Calculated properties

compound, symmetry, theory, density of electronic states g(E) within roughly 0.4 eV on either side of the Fermi level [states/eV per atom]
Mo2N3Zr, "P6_3/mcm, No. 193", mBEEF, 0.456
C6Nb2Ta3Ti, "P-1, No. 2", hybrid DFT (HSE06), 0.277